First-principles data

Crystal	Space group	System	Functional	Remark	Smallest-magnitude principal value of the ¹⁴N hyperfine tensor [MHz]	¹⁴N A-tensor eigenvalue of intermediate magnitude [MHz]	¹⁴N hyperfine A-tensor eigenvalue with the largest absolute value [MHz]	Core-polarization contribution to the ¹⁴N isotropic hyperfine coupling constant [MHz]
wurtzite aluminium nitride	P6_3mc, no. 186	Ge–vacancy defect pair (Ge_Al–Va_N), charge -1, spin 1/2, about Cs symmetry, nucleus: N with 4 Al at 1.89 to 1.98 Å, 1.98 Å from the atom with the most spin, mean of 2 alike	HSE06 hybrid DFT	this charge is never the stable one	16.6	16.8	20.6	-0.86